Simulation summary

r²SCAN gives Mn substituting for Nb at the (112) coherent twin boundary in Nb [Im-3m] (after sliding sideways from the ideal structure) a net atomic charge of Mn from Bader analysis, site nearest the fault plane of -0.33 e, a shortest interatomic distance from Mn at the site adjacent to the fault plane (closest site) of 2.801 Å, a QTAIM charge of Mn at a site remote from the fault of -0.36 e, a nearest-neighbor distance of Mn far from the fault of 2.856 Å and a V<sub>rel</sub> (far from the fault) of -3.9 Å^3.

r²SCAN gives Mn diffusing interstitially in TiN [Fm-3m] a Bader charge on Mn at the saddle point of 0.36 e, a m_Mn at the TS of 0.0 μ_B, a defect relaxation volume in the saddle-point configuration of 16.6 Å^3, a minimum Mn-N distance at the transition state of 1.80 Å and a minimum Mn-Ti distance at the transition state of 1.83 Å.

r2SCAN+rVV10 predicts that single Mn atom on a freestanding 1L graphene sheet with no defects (where it lands) has a Bader charge on the Mn atom of 0.65 e and a shortest Mn–C distance d<sub>min</sub> of 2.49 Å.

r²SCAN gives Mn on Rh's site at the coherent twin boundary on (111) in Rh [Fm-3m] a net atomic charge of Mn from Bader analysis, site nearest the fault plane of 0.89 e, a shortest interatomic distance from Mn at the site adjacent to the fault plane (closest site) of 2.686 Å, a QTAIM charge of Mn at a site remote from the fault of 0.90 e, a nearest-neighbor distance of Mn far from the fault of 2.679 Å and a V<sub>rel</sub> (far from the fault) of 0.0 Å^3.

r2SCAN+rVV10 gives single Mn atom on Se-deficient freestanding monolayer 1T-HfSe<sub>2</sub>, one Se atom removed from the top surface (where it lands from above) a Bader charge on the Mn atom of 0.35 e, a shortest Mn–Se distance d<sub>min</sub> of 2.58 Å and a shortest Mn–Hf distance d<sub>min</sub> of 2.91 Å.

r2SCAN+rVV10 gives single Mn atom on defective monolayer h-BN (free-standing, single N vacancy) (where it lands from above) a Bader charge on the Mn atom of 0.21 e, a Mn magnetic moment (Hirshfeld) of 2.57 μ_B, a total magnetic moment of 2 μ_B and a shortest Mn–B distance d<sub>min</sub> of 1.98 Å.

r²SCAN gives an Mn atom dissolved interstitially in amorphous SiO<sub>2</sub> (charge 0, mean over cells' lowest sites) (remark: a learned potential made the glass) a Bader charge on the Mn atom of 1.30 e and a total magnetic moment of 5 μ_B.

r²SCAN predicts that Mn on Mo's site in Mo2N [I41/amd] has a Bader charge on Mn of 0.85 e, a local magnetic moment on Mn of 3.54 μ_B, a V<sub>rel</sub> of -0.3 Å^3 and a closest Mn-N contact of 2.07 Å.

rev-vdW-DF2 gives single Mn atom on free-standing ML 1H-TaS<sub>2</sub> with one empty S column (where it lands) a Bader charge on the Mn atom of 0.54 e, a Mn magnetic moment (Hirshfeld) of 3.92 μ_B, a total magnetic moment of 3.57 μ_B, a shortest Mn–S distance d<sub>min</sub> of 2.35 Å and a shortest Mn–Ta distance d<sub>min</sub> of 2.69 Å.

r2SCAN+rVV10 gives one Mn atom on free-standing monolayer 1H-WSe2 with one W vacancy (where it lands from below) a Bader charge on the Mn atom of 0.98 e, a Mn magnetic moment (Hirshfeld) of 2.89 μ_B, a total magnetic moment of 1 μ_B, a shortest Mn–Se distance d<sub>min</sub> of 2.43 Å and a shortest Mn–W distance d<sub>min</sub> of 3.20 Å.

r²SCAN predicts that substitutional Mn on the Si site (Mn<sub>Si</sub>) in NiSi [Pnma] has a Bader charge on Mn of 0.80 e, a local magnetic moment on Mn of 3.92 μ_B, a V<sub>rel</sub> of 2.7 Å^3, a closest Mn-Ni contact of 2.41 Å and a closest Mn-Si contact of 2.67 Å.

r²SCAN predicts that Mn on Hf's site in HfN [Fm-3m] has a Bader charge on Mn of 1.24 e, a local magnetic moment on Mn of 4.08 μ_B, a V<sub>rel</sub> of -1.2 Å^3 and a closest Mn-N contact of 2.29 Å.

r²SCAN predicts that substitutional Mn on the Al site at the (11-20) prismatic stacking fault in AlN [P6<sub>3</sub>mc] (with a shift of 1/2[1-101], charge -1) has a net atomic charge of Mn from Bader analysis, site nearest the fault plane of 1.27 e, a shortest interatomic distance from Mn at the site adjacent to the fault plane (closest site) of 2.007 Å, a QTAIM charge of Mn at a site remote from the fault of 1.29 e and a nearest-neighbor distance of Mn far from the fault of 2.054 Å.

r²SCAN gives Mn diffusing interstitially in TaC [Fm-3m] a Bader charge on Mn in the most stable configuration of 0.53 e, a magnetic moment of the manganese atom in the minimum-energy configuration of 1.49 μ_B, a relaxation volume in the lowest-energy state of 17.4 Å^3, a shortest Mn–C interatomic distance in the most stable configuration of 1.93 Å and a shortest Mn–Ta interatomic distance in the most stable configuration of 2.30 Å.